Simulation summary

* Rb2TiHF7 [P21/m]: r²SCAN VB1–VB2 splitting 0.00 eV
* CsF$_4$ [P2$_1$/c]: r²SCAN VB1–VB2 splitting 0.00 eV
* yttrium selenite (Y$_2$(SeO$_3$)$_3$) [P$\bar{1}$]: r²SCAN VB1–VB2 splitting 0.05 eV
* monoclinic lanthanum tantalate [P2$_1$/c]: r²SCAN VB1–VB2 splitting 0.00 eV
* AuLaSSrTe$_2$ [Cmcm]: r²SCAN+rVV10 VB1–VB2 splitting 0.00 eV
* Hf$_3$Ni$_3$Sb$_4$ [I$\bar{4}$3d]: r²SCAN VB1–VB2 splitting 0.00 eV
* BeCl$_4$InNa [P2$_1$/m]: r²SCAN+rVV10 VB1–VB2 splitting 0.00 eV
* K$_2$Li$_2$O$_4$Si [P$\bar{1}$]: r²SCAN VB1–VB2 splitting 0.04 eV
* Cu$_2$K$_2$S$_4$Th [C2/m]: r²SCAN VB1–VB2 splitting 0.28 eV
* CdO$_3$Pb [Pnma]: r²SCAN VB1–VB2 splitting 0.00 eV
* F$_2$Na$_2$S$_2$Sn [C2/m]: r²SCAN VB1–VB2 splitting 0.18 eV
* Cs$_3$N$_3$Tc [C2/m]: r²SCAN+rVV10 VB1–VB2 splitting 1.24 eV
* BaPdS$_2$ [Cmcm]: r²SCAN+rVV10 VB1–VB2 splitting 0.36 eV
* indium antimonate (InSbO$_4$) [I4$_1$md]: r²SCAN VB1–VB2 splitting 0.38 eV
* Na2CaGe [Pmmn]: r²SCAN VB1–VB2 splitting 0.00 eV
* tetragonal BaSm2PtO5 [P4/mbm]: r²SCAN VB1–VB2 splitting 0.05 eV